Within RPBE ΔSCF on r²SCAN+rVV10 geometries, a surface Ru atom (bonded to O and 9 Ru, and to In of the adsorbate; 1.2 Å below the adsorbate-free surface's top heavy atom; one of 3 alike) beside reacted InMe3 (split into CH3In (on Ru) and 2 × CH3 (on Ru)) on Ru(0001)-p(2×2)-O (θ = 1/4, hcp sites) (adsorbed at a surface density of 0.99 × 10¹⁴ per cm²) (remark: its lab check passed, but had no case like this; other products may be lower) is found to have a core-level Ru 3d5/2 binding energy (from the Fermi level, calibrated to one measured line) of 279.89 eV and a core-level Ru 3d5/2 binding-energy shift (relative to the substrate's own line) of -0.11 eV.

the decomposition of surface-bound CH2NH2 to surface-bound CHNH2 and hydrogen adatom on Mo(110) was studied in r²SCAN+rVV10//rev-vdW-DF2 (remark: not checked against measurements), where its reaction energy (each species adsorbed separately) equals -0.40 eV.

A Zn atom (bonded to 4 O; 2.36 Å from the defect) at interstitial H (charge +1; as a hydroxyl; nearest metals Ga at 2.4 Å, Zn at 2.4 Å, In at 3.1 Å, Ga at 3.3 Å and Ga at 3.3 Å) in InGaZnO4 in a low-density amorphous state at 5.24 g/cm³ was studied in LAK on r²SCAN geometries (remark: such values missed their lab check; a learned potential made the glass), where its quadrupole coupling C_Q of ⁶⁷Zn equals 34.3 MHz.

Within HSE06 (partly with r²SCAN force constants) + T-matrix and Boltzmann transport, Cu at the Si position (Cu(Si)) in 4H-SiC (#186) (4H, Si(h) site, neutral charge state, 3 unpaired electrons, defect concentration 1×10²⁰ cm⁻³) (remark: the same calculation in r2SCAN missed its lab check; leaves out scattering by the defect's spin or reorientation; from a small supercell, whose images affect the defect strongly) is found to have a mean phonon-defect scattering rate (2 THz) of 0.31 ns⁻¹, a mean phonon-defect scattering rate (3 THz) of 2.4 ns⁻¹, a mean phonon-defect scattering rate (4 THz) of 21 ns⁻¹, a mean phonon-defect scattering rate (6 THz) of 170 ns⁻¹, a mean phonon-defect scattering rate (8 THz) of 72 ns⁻¹ and a mean phonon-defect scattering rate (12 THz) of 110 ns⁻¹.

Within ωB97M-V//ωB97X-D3(BJ), the gas-phase ion-pair formation e⁻ + AsH2(iPr) → AsH2⁻ + iPr⁺ + e⁻ (remark: not checked against measurements) is found to have a thermochemical threshold energy at 0 K of 8.48 eV.

The reaction [C5H4N]* + Ru(tmm)(CO)3 → [C5H4N]Ru(tmm)(CO)2* + CO (Ru(tmm)(CO)3 = tricarbonyl(trimethylenemethane)ruthenium) at a full inhibitor layer of pyridine (bound by pyridine → C5H4N* + ½ H2; 4.5 per nm²) on clean TiN (100) facet (1.78 nm² supercell, gas pressure 10 Pa) was studied in transition-state theory on rev-vdW-DF2//r²SCAN+rVV10 (remark: not checked against measurements; from a constrained structure, not a true saddle; its electronic state is in doubt; the final products' energy is unknown; with estimated vibrations), where its log10 of the net rate per site in s⁻¹, ignoring competing reactions (150 °C) equals -80.0, its log10 of the net rate per site in s⁻¹, ignoring competing reactions (250 °C) equals -65.2 and its log10 of the net rate per site in s⁻¹, ignoring competing reactions (350 °C) equals -55.1.

Within harmonic transition-state theory on optB88-vdW//rev-vdW-DF2, the reaction Cu(hfac)* + H* → Cu* + Hhfac* on Cu(111) (Hhfac: hexafluoroacetylacetone (enol), hfac: hexafluoroacetylacetonate) (remark: the same calculation in rev-vdW-DF2 missed its lab check on barriers; the saddle has no imaginary mode on a rigid slab; the saddle is only one stage's, and another may be higher; DFT didn't follow the whole path) is found to have a log10 of the forward rate constant in s⁻¹ (200 °C, per site at unit coverages) of -0.9, a log10 of the forward rate constant in s⁻¹ (300 °C, per site at unit coverages) of 1.4, a log10 of the forward rate constant in s⁻¹ (400 °C, per site at unit coverages) of 3.0 and a log10 of the backward rate constant in s⁻¹ (300 °C, per site at unit coverages) of 7.8.

Al-O bond breaking by OH⁻(aq) in Al2O3 modeled as an Al(OH)2(H2O)-OAl(OH)2(H2O) cluster (hydrolytic pathway, 1 M etchant, 3 added explicit waters) was studied in ωB97M-V/SMD//B3LYP-D4 (remark: this method missed its lab check; the change with temperature is unreliable; the metal has fewer neighbors than in many solids, so may react far more easily than its film; the metal may hold too few waters; ωB97M-V's barriers on metals are below measured ones; forms with a further bridge, which can be much lower, were left out), where its Gibbs energy barrier at 80 °C (largest rise from the reactants or any minimum reached first) equals 29.7 kJ/mol and its log10 of the Eyring rate per bond in s⁻¹ (80 °C, 1 mol/L of etchant) equals 8.5.

Within PBE0-D3(BJ)//ωB97X-D3(BJ), the gas-phase ion-pair formation e⁻ + nPrSH → CH3CH2CHSH⁺ + H⁻ + e⁻ (parent molecule: 1-propanethiol) (remark: not checked against measurements) is found to have a thermochemical threshold energy at 0 K of 10.02 eV.

The reaction C6H6N* + H2O → aniline + OH* at a full inhibitor layer of aniline (bound by aniline → C6H6N* + ½ H2; 2.0 per nm²) on bare W(110) (1.48 nm² cell) was studied in r²SCAN+rVV10 (remark: the saddle covers only part of the step; the top comes before the co-reactant splits), where its lower bound on the transition state's imaginary frequency equals 90 cm-1 and its zero-point correction to the transition-state energy (relative to the separated reactants) equals 0.04 eV.

Within r²SCAN+rVV10, the band of the symmetric C-H stretch of CH3 bonded to Si (3 modes per cell) at the reacting site after the step Si-H* + SiMe3(NMe2) → Si-SiMe3* + HNMe2 on Si(110) with a full monolayer of H in on-top sites (simulation cell of 1.3 nm²) (remark: the product may have lower forms) is found to have a harmonic wavenumber (intensity-weighted mean) of 3011 cm-1, an anharmonic wavenumber (Morse estimate) of 2883 cm-1 and a harmonic wavenumber with D in place of H of 2163 cm-1.

The reaction Al* + F* + Zn(C2H5)2(g) → Al(C2H5)* + ZnF(C2H5)(g) at a top Al atom (originally bonded to 5 F) on a-AlF3 (cell area 1.39 nm²) was studied in HSE06-D3(BJ)//r²SCAN+rVV10 (remark: not checked against measurements; one site of one small amorphous model), where its reaction energy of the ligand's uptake equals 0.63 eV.

An O atom (neighbours Zn at 1.92 Å (which has 4 O), In at 2.03 Å (4 O), In at 2.09 Å (6 O); 3.18 Å from the defect) at an O vacancy (charge +1; the missing O was bonded to 1 In and 2 Zn; nearest metals Zn at 1.6 Å, In at 2.0 Å, Zn at 2.5 Å, Zn at 3.3 Å and Zn at 3.4 Å) in a-InGaZnO (In:Ga:Zn = 2:1:3) was studied in LAK on r²SCAN geometries (remark: a learned potential made the glass; the structure isn't a minimum in HSE06; it may ionize in a larger cell; this form is never the stable one in HSE06), where its net s spin on the atom (in its PAW sphere) equals 0.006 electrons and its net p spin on the atom (in its PAW sphere) equals 0.075 electrons.

Within PBE0-D3(BJ)//ωB97X-D3(BJ), the gas-phase dissociative electron attachment e⁻ + MoCl4(OMe) → MoCl4 + OCH3⁻ (remark: not checked against measurements) is found to have a thermochemical threshold energy at 0 K of 0.74 eV.

Within r²SCAN on r²SCAN+rVV10 geometries, a Ta atom (bonded to 5 Cl, and to O of the surface) of intact adsorbed TaCl5 on amorphous SiO2 bearing 4.1 silicon-bound CH3 groups per square nanometer (adsorbed at a surface density of 0.69 × 10¹⁴ per cm²) (remark: one small patch, and a learned potential made the glass) is found to have a Bader charge of Ta (ground state) of 2.53 e, a Bader charge of Ta (with the core hole, counting its charge) of 2.24 e and an adsorbate's gain of Bader electrons with the core hole (which overstates the charge transfer) of 0.14.

a short-circuited Ir(111)/wurtzite AlN(0001)/Ir(111) capacitor (MFM stack with abrupt interfaces, single-domain FE of 8 cation layers, FCC iridium strained to the FE lattice, first layer at the contact with P directed away from the metal) was studied in r²SCAN+rVV10 (remark: not checked against measurements), where its mean cation Bader charge in cation plane 1 equals 2.40 e, its mean cation Bader charge in cation plane 2 equals 2.40 e, its mean cation Bader charge in cation plane 3 equals 2.40 e, its mean cation Bader charge in cation plane 4 equals 2.40 e, its mean cation Bader charge in cation plane 5 equals 2.40 e and its mean cation Bader charge in cation plane 6 equals 2.40 e.

As at the N position (As(N)) in beta-Si3N4 (1×10²⁰ cm⁻³ neutral defects, As relaxed away from the ideal 6h N position) was studied in HSE06 (partly with r²SCAN force constants) + T-matrix and Boltzmann transport (remark: the same calculation in r2SCAN missed its lab check; this method makes the pure crystal's conductivity far too high), where its mean phonon-defect scattering rate from the force-constant change alone (2 THz) equals 0.46 ns⁻¹, its mean phonon-defect scattering rate from the force-constant change alone (3 THz) equals 6.6 ns⁻¹, its mean phonon-defect scattering rate from the force-constant change alone (4 THz) equals 12 ns⁻¹, its mean phonon-defect scattering rate from the force-constant change alone (6 THz) equals 110 ns⁻¹, its mean phonon-defect scattering rate from the force-constant change alone (8 THz) equals 130 ns⁻¹ and its mean phonon-defect scattering rate from the force-constant change alone (12 THz) equals 110 ns⁻¹.

the aqueous conversion of [Zr(C2H5O7P2)(OH)(H2O)4] (dodecahedral, singlet, ligand bound by 3 phosphoryl O, protonated at alcohol O and phosphoryl O) to [Zr(C2H6O7P2)(OH)2(H2O)2] (octahedral, singlet, ligand bound by 2 phosphoryl O, protonated at alcohol O and phosphoryl O ×2) (balanced by liquid water; ligand, in any protonation state: 1-hydroxyethane-1,1-diphosphonate) was studied in r²SCAN-D4/SMD//B3LYP-D4 with no outer waters (remark: not checked against measurements), where its standard Gibbs energy change at 25 °C equals -9.0 kJ/mol.

the GeH2(GeH3)-GeH3 + NH3 reaction in water (Ge-Ge cleavage, Ge cluster model) (3 extra explicit H2O, [etchant] = 1 M, direct, adduct-free alternative to the lowest pathway found) was studied in ωB97M-V/SMD//B3LYP-D4 (remark: this method missed its lab check; rough, as a constrained structure stands in for a saddle; ωB97M-V's barriers for Ge and SiGe are far above those from measured etch rates), where its Gibbs energy barrier at 25 °C (largest rise from the reactants or any minimum reached first) equals 157.0 kJ/mol.

the addition MoO2Cl2(g) + SiH4(g) → Mo(SiH3O)(OH)Cl2(g) was studied in CCSD(T)//ωB97X-D3(BJ) (remark: not checked against measurements; its basis overbinds saddles with such heavy atoms, so the barrier is probably too low), where its activation enthalpy at 298 K (from separated reactants, singlet path) equals 164.7 kJ/mol.

Within RPBE + a Boltzmann size-effect model, Ca2MgPt2 (#71) (grain-boundary-free, perfectly rough surfaces (p = 0), orientationally averaged) (remark: not checked against measurements; its bulk resistivity comes from a calculation that missed its lab check) is found to have a square-wire resistivity at 295 K (5 nm wide) of 41.6 μΩ cm, a square-wire resistivity at 295 K (10 nm wide) of 25.5 μΩ cm, a square-wire resistivity at 295 K (20 nm wide) of 17.3 μΩ cm and a square-wire resistivity at 295 K (50 nm wide) of 12.3 μΩ cm.

an O vacancy near the interface of amorphous SiO2 on single-layer MoS2 (2.5 Å into the amorphous SiO2 from interface 1, total charge 0, reaction: among the atoms of Si-Si + a free H atom, a step that breaks S-H and Si-Si and forms Si-O and Si-H) was studied in LC-ωPBE (remark: one path at one site in one model; a more direct path may be much lower; may include a change elsewhere in the stack; more than one step, with one saddle converged; not checked against measurements), where its energy of the transition state relative to the neutral site alone and a free H atom equals 0.31 eV.

Within transition-state theory with Eckart tunneling on ωB97M-V//ωB97X-D3(BJ), the gas-phase abstraction Mo(PhEt)2 + OH → Mo(cyclo[C(CHCH3)CHCHCHCHCH])(PhEt) + H2O (PhEt: ethylbenzene) (remark: not checked against measurements; in ωB97M-V at 300 °C it's limited by collisions, so only an upper bound; overstated, as the saddle lies below the reactants) is found to have a log10 of the reaction probability per collision (100 °C, high-pressure limit) of 0.0, a log10 of the reaction probability per collision (200 °C, high-pressure limit) of 0.0, a log10 of the reaction probability per collision (300 °C, high-pressure limit) of 0.0 and a log10 of the reaction probability per collision (400 °C, high-pressure limit) of 0.0.

substitutional Sb on the Mo site in freestanding 2H-MoTe2 monolayer was studied in dielectric-dependent range-separated hybrid r²SCAN, where its most stable charge with Fermi level in mid gap equals 0.00 e, its highest stable charge equals 1 e and its lowest stable charge equals -1 e.